{"formula": "In2Se2S", "sg": "Cm", "xc": "r²SCAN+D3(BJ)", "first-shell ⟨d⟩ at the In site [Å]": 2.661}
{"formula": "In4 N3 P1", "sg": "Cm, no. 8", "xc": "r²SCAN", "remark": "doubtful: the result may have an error that comes from the set-up or the analysis", "first-shell ⟨d⟩ at the In site [Å]": 2.227}
{"formula": "Au1 Ca2 In3", "sg": "Cm, no. 8", "xc": "r²SCAN", "first-shell ⟨d⟩ at the In site [Å]": 3.081}
{"formula": "In3 N4 Ti1", "sg": "Pm, no. 6", "xc": "r²SCAN", "first-shell ⟨d⟩ at the In site [Å]": 2.189}
{"formula": "In3 Sc1 Se4 Te2", "sg": "Cm, no. 8", "xc": "r²SCAN+D3(BJ)", "first-shell ⟨d⟩ at the In site [Å]": 2.927}